At the ωB97X-D3(BJ) level, gaseous SiF4(py)⁻ (doublet, anion of: tetrafluoro(pyridine)silicon) shows a zero-point energy correction of 2.757 eV.

According to ωB97X-D3(BJ), gaseous BCl2(NSi2H6) (name: dichloro(disilylamino)borane) has a zero-point energy correction of 1.790 eV.

According to ωB97X-D3(BJ), gaseous CBrI3⁻ (doublet, anion of: bromotriiodomethane) has a zero-point energy correction of 0.135 eV, a lowest harmonic vibrational frequency of 46 1/cm and a max. harmonic vib. freq. of 652 1/cm.

At the ωB97X-D3(BJ) level, gaseous SnH2Br⁻ (singlet, anion of: bromodihydridotin) shows a zero-point energy correction of 0.329 eV.